Simulation summary

According to r²SCAN, O_C at an a-type edge threading dislocation in SiC in P6_3mc, no. 186 (4H polytype, b = 1/3⟨11-20⟩, line direction [0001], slip plane (1-100), lowest-energy core found, defect spacing 10.1 Å along the line) (remark: this method missed its lab check in Si; may not be converged with the cell's size; a better reconstructed core would probably bind less) has a defect–dislocation binding energy at EF = EV + 0.69 eV, positive for attraction of 3.69 eV and a defect–dislocation binding energy at EF = EV + 1.38 eV, positive for attraction of 4.97 eV. According to PBE0-D3(BJ)/SMD//B3LYP-D4, the Si–F bond-breaking reaction in the aqueous acid hydrolysis of Si(OH)3-F by H3O⁺ (1 extra explicit H2O, etchant concentration 1 mol/L, stepwise via adduct) (remark: this method missed its lab check; with so few waters the barrier may be far off) has a largest free energy barrier at 25 °C measured from the reactants or any preceding minimum of 115.3 kJ mol⁻¹ and a log10 of the Eyring rate constant per bond (s⁻¹) at 25 °C and 1 M etchant of -7.4. At the BEEF-vdW on rescaled rev-vdW-DF2 geometries level, one zirconium atom incorporated on the silicon sublattice of CoSi at 3.0 Å below the Co/Si-terminated (100) face (remark: the same calculation in rev-vdW-DF2 missed its lab check on pure metals) shows a segregation energy E_seg with respect to the same type of site at a depth of 4.4 Å (negative if this site is favoured) of -0.15 eV. According to r²SCAN+rVV10, HCl-modified GaN(0001) (7.6 HCl adsorbed per nm², top Ga initially 75% OH-capped and 25% H2O-capped) (cell area 1.05 nm²) (remark: a rebuilt layer, which a real surface needn't reach; the polar slab has an unscreened field; the starting surface has a lower form) has a pre-modification mean Bader charge, lifted surface N bonded to 3 added H of -1.66 e and a mean Bader charge of lifted surface N bonded to 3 H from the added atoms, after modification of -1.12 e. According to PBEsol on r²SCAN+rVV10 geometries, a short-circuited Ag(111)/wurtzite Ga0.67Sc0.33N(0001)/Ag(111) capacitor (thickness 8 cation planes, cation-ordered alloy (zigzag chains of the less abundant cation), fcc-Ag strained in plane to the ferroelectric, atomically sharp interfaces, monodomain) (remark: not checked against measurements) has an E⊥ in the film (normal to the film plane, negative if opposing P) of -3.9 MV/cm. At the HSE06 level, a substitutional yttrium impurity in cubic diamond (C) (overall spin moment 1 μB when the defect charge is 0, 0 μB when it is -1) (remark: such energies were too low in their lab check) shows a vertical emission energy for recombination of a conduction band electron with the defect in charge state 0 of 2.52 eV, a Franck-Condon photoionization energy for electron release from charge -1 of 3.38 eV, an Eem for hole capture at q = -1 (vertical, if radiative) of 1.91 eV and an E_abs for hole photoemission to the valence band from q = 0 (vertical) of 2.78 eV. At the transition-state theory on HSE06-D3(BJ)//r²SCAN+rVV10 level, the reaction Ge-H* + GaMe3 → Ge-Me* + GaHMe2 (ligand's swap with surface hydrogen) on H-saturated Ge(100)-(2×1) dimer surface, one H per dimer atom (surface supercell of 1.28 nm²) (remark: not checked against measurements) shows a log10 k (s⁻¹) for barrier crossing from the adsorbed state, 300 °C of 1.3 and a log10 k (s⁻¹) for barrier crossing from the adsorbed state, 400 °C of 2.9. At the LAK on r²SCAN geometries level, an O atom (bonded to 1 Ga and 2 Zn; 2.85 Å from the defect) at interstitial H (charge -1; as H on metal; nearest metals Ga at 1.6 Å, Ga at 2.4 Å, Zn at 3.0 Å, Zn at 3.2 Å and Zn at 3.3 Å) in amorphous Ga-Zn-O with Ga:Zn = 1:2 (remark: such values missed their lab check; a learned potential made the glass; usually not the lowest form at this charge; includes a lasting rearrangement of the glass; the sign means little, as η is near 1) shows a ¹⁷O QCC (C_Q) of -4.55 MHz. At the GGA-PBEsol level, Mg diffusion along the coincidence interface of Cu(001) with TiN(001) (matched at 13:9 surface cells, rotated by 33.7°, TiN strained by 1.5% and 1.5%) (remark: the same calculation in r2SCAN missed its lab check; an idealized interface) shows a vacancy-mediated migration barrier of substitutional Mg on Cu sites along [110], as an Mg–vacancy pair of 1.04 eV, a vacancy-mediated migration barrier of substitutional Mg on Cu sites along [-110], as an Mg–vacancy pair of 1.04 eV, a magnesium interstitial or interstitialcy migration barrier in the [110] direction of 1.72 eV and a magnesium interstitial or interstitialcy migration barrier in the [-110] direction of 1.72 eV. At the PBEsol ΔSCF on r²SCAN+rVV10 geometries level, a C atom (bonded to 2 C and Co) of intact adsorbed dicobalt hexacarbonyl tert-butylacetylene on clean (0001) surface of β-Si3N4 (at a coverage of 0.67/nm²) (remark: not checked against measurements; the surface is metastable, as it has a lower form; partly dissociated, with a bond stretched by over 18%; at best metastable, as a reacted form is lower; a bond of the surface opens) shows a core-level C 1s binding-energy shift (relative to C bonded to 2 C and 2 Co in gaseous CCTBA) of -1.92 eV. At the harmonic transition-state theory on rev-vdW-DF2 level, the reaction RhH(PF3)4* → Rh(PF3)4* + H* on Rh(111) precovered with 1.9 PF3 per nm² (1.57 nm² cell) (remark: this method missed its lab check on clean surfaces' barriers; may be too fast, as any rise to the separated fragments isn't counted) shows a log10 k_fwd (s⁻¹) at 200 °C of 12.1, a log10 k_fwd (s⁻¹) at 300 °C of 12.3, a log10 k_fwd (s⁻¹) at 400 °C of 12.4 and a decadic logarithm of the reactive sticking coefficient at 300 °C in the absence of blocking by the layer of 0.0. According to rev-vdW-DF2, O out-diffusion at the Ni-terminated δ-Ni2Si(100) surface (cell axes ordered b < a < c, 9.6 atoms/nm² of O (5 per cell), weakest-bound adatom, from the most stable site no deeper than 2.15 Å out to the most stable surface site, remaining adatoms on the surface) (remark: not checked against measurements; a host atom moved far off its site; metastable, as a structure with a displaced host atom lies lower; magnetic, but relaxed without spin; the highest saddle may be that of a move along the surface; the saddle leads to a state with another adatom moved; not the effective barrier, as the route passes a lower minimum that would trap the atom) has a transition-state energy relative to the initial state, excluding zero-point energy of -0.03 eV. At the HSE06 level, the yttrium–hydrogen complex (Y(Hf)–H(i)) in HfSiO4 in I4_1/amd, no. 141 (most stable geometry for each charge state) (remark: the pair may not be bound; not checked against measurements) shows a minimum principal component of the elastic dipole tensor, charge state -2, Fermi level at the valence band maximum (positive for expansion) of 11.3 eV, an intermediate principal value of the elastic dipole tensor (positive = expansive) for charge state -2, Fermi level at the VBM of 18.3 eV and an elastic dipole tensor, max. principal value (q = -2, EF at VBM, > 0 for expansion) of 26.2 eV. At the r²SCAN level, ZrSi2 in Cmcm, no. 63 (remark: not checked against measurements) shows an area-normalized bulk ballistic conductance G_bal/A along [1-10] at 300 K of 0.226 ×10¹⁵ S/m². At the r²SCAN+rVV10 level, Li and Sc co-doped wurtzite ZnO (8.33% and 8.33% of cation sites, respectively) (zero stress, one Zn40Li4Sc4O48 SQS supercell, coherent switching path through the planar layered-hexagonal structure) shows a volume per cation site at the transition state of 22.57 Å3, a (c/a)_TS of 1.305 and a calculated electronic band gap (at the transition state) of 1.51 eV. At the PBEsol ΔSCF on r²SCAN+rVV10 geometries level, a surface Ru atom (bonded to 2 H and 9 Ru; level with the adsorbate-free surface's top heavy atom; one of 3 alike) beside reacted Ta(NtBu)(NEt2)3 (turned into C16H40N4Ta (with H from the slab, with no bond to the surface)) on Ru(0001) with one fcc-bound H atom per top-layer Ru atom (at a coverage of 0.63/nm²) (remark: its lab check passed, but had no case like this; other products may be lower) shows a Ru 3d5/2 core-level binding energy (CLBE, Fermi-level reference, aligned to one measured peak) of 279.72 eV and a Ru 3d5/2 binding energy shift relative to the substrate peak of -0.27 eV.